Calculated properties

Compound; Symmetry; System; Functional; Remark; Result
Nb(110) with 7.3×10¹⁴ F/cm² on its terrace; -; etch step *NbO + *F → NbOF(g) (the Nb is an adatom, and takes F from the terrace), 1.23 nm² surface cell; rev-vdW-DF2//r2SCAN+rVV10; "not checked against measurements; its electronic state is in doubt"; activation barrier 0.34 eV
MeCpH adsorbed on α-cristobalite SiO2(101) with 4.9 single silanols per nm²; -; molecular adsorbate, areal density 0.61 nm⁻²; RPBE-D3//r2SCAN+rVV10; the same calculation in r2SCAN+rVV10 missed its lab check; adsorption energy (negative if bound) -0.61 eV
(0001) face of bare cobalt; -; ordered monolayer of the thiol C2H6S (R-SH → RS* + ½ H2, R = ethyl), molecular coverage 3.81 nm⁻², 1 per periodic cell; rev-vdW-DF2; "this kind of calculation missed its lab check; such changes were mostly too negative"; change in work function on coating -1.89 eV
SiH4 at the β-Si3N4(0001) surface, 6.0 Si–H bonds and 6.0 NH per nm²; -; molecular adsorbate, areal density 0.67 nm⁻²; r2SCAN+rVV10; -; "net Bader charge on the adsorbate 0.01 e; vacuum level shift on adsorption -0.06 eV"
aqueous conversion of [Cu(CN)2(H2O)2]⁻ (roughly seesaw, singlet, ligand bound by 2 C) to [Cu(CN)2]⁻ (linear, singlet, ligand bound by 2 C); -; "balanced by liquid water; ligand, in any protonation state: cyanide"; PBE0-D3(BJ)/SMD//B3LYP-D4 with no outer waters; not checked against measurements; standard Gibbs energy change at 25 °C -20.5 kJ/mol
gaseous AsOF; -; name: fluorooxoarsenic; ωB97M-V//ωB97X-D3(BJ); -; "As 4p share of the extra electron's orbital in the relaxed anion 69 %; O 2p share of the extra electron's orbital in the relaxed anion 24 %; root-mean-square radius of the extra electron's orbital in the relaxed anion 1.8 Å"
wurtzite ZnS with 25% Cd on the cation sublattice; -; σ = 0, single SQS configuration, Zn36Cd12S48; DFT (LDA); not checked against measurements; "static permittivity perpendicular to c (at fixed strain) 8.79; static permittivity along c (at fixed strain) 9.31; optical permittivity perpendicular to c 6.18; optical permittivity along c 6.30"
lanthanum iridium boride LaIr3B2; P6/mmm; r²SCAN geometry; r2SCAN + Boltzmann transport with a constant mean free path; "this method missed its lab check; so anisotropic that a polycrystal's value can lie far from the mean"; "ordinary weak-field Hall coefficient at 295 K (negative if electron-like) (field along a) 1.60 ×10⁻¹⁰ m³/C; ordinary weak-field Hall coefficient at 295 K (negative if electron-like) (field along c) 6.30 ×10⁻¹⁰ m³/C; ordinary weak-field Hall coefficient at 295 K (negative if electron-like) (averaged over directions) 3.16 ×10⁻¹⁰ m³/C"
gas-phase reaction between VCl4 and SiH3 yielding VCl3 and SiH3Cl by abstraction; -; -; PBE0-D3(BJ)//ωB97X-D3(BJ); the same calculation in ωB97M-V missed its lab check on transition metals' reaction enthalpies; reaction enthalpy at 298 K -158.8 kJ/mol
gaseous Ti(OEt)2; -; name: diethoxotitanium; ωB97M-V without VV10//ωB97X-D3(BJ); not checked against measurements; mean static electronic polarizability 16.8 Å³
bixbyite indium oxide; -; Mg atom occupying an In lattice site paired with the O vacancy (MgIn–VO), charge +2, spin 1/2, on the In site with 6 O at a mean 2.19 Å, about C1 symmetry, nucleus: In with 6 O at 2.12 to 2.36 Å, 4.62 Å from the atom with the most spin; hybrid DFT (HSE06); the isotropic part lacks core polarization; "principal ¹¹⁵In hyperfine value (smallest in size) -111 MHz; principal ¹¹⁵In hyperfine value (middle in size) -120 MHz; principal ¹¹⁵In hyperfine value (largest in size) -121 MHz"
(312)-twinned interface between two C11b WSi2 crystals; -; -; DFT-PBEsol; not checked against measurements; work of separation 3.18 J/m²
interstitial H near the interface of Si4O5N2 on Si(001); -; 0.1 Å into the Si from interface 1, bonded to 1 N at charge +1, bonded to 1 Si at charge -1; HISS; "one site in one model; the same calculation in HSE06 missed its lab check"; transition level above valence band of Si (+1/-1) 1.34 eV
diamond cubic Si; Fd-3m; Fe on Si's site, charge -1, spin 5/2, about Td symmetry, nucleus: Fe with 4 Si at 2.39 Å, part of the defect and with the most spin; hybrid DFT (HSE06); "transition-metal guests' couplings missed their lab check; the orbital term is left out, and may be large"; "isotropic ⁵⁷Fe hyperfine coupling a -6.34 MHz; axial ⁵⁷Fe hyperfine coupling b (A∥ = a + 2b) 0.00 MHz"
polar orthorhombic (Pca21) HfO2 with Ba on 3.12% of the cation sites and compensating vacancies on 1.56% of the O sites; -; (111) film, ε_xx = ε_yy = -3%, single SQS cell (Hf31BaO63), lowest unconstrained switching pathway found, 32 f.u. switched; DFT (r2SCAN); not checked against measurements; switching barrier 22.4 meV per formula unit
In-Ga-Zn oxide (amorphous, 4:2:3 metal atomic ratio); -; O atom (bonded to 1 In, 1 Ga and 2 Zn at 1.84 to 2.28 Å), pristine structure from quench run 1; HSE06 on r2SCAN geometries; "such values missed their lab check; a learned potential made the glass"; quadrupole coupling C_Q of ¹⁷O 4.33 MHz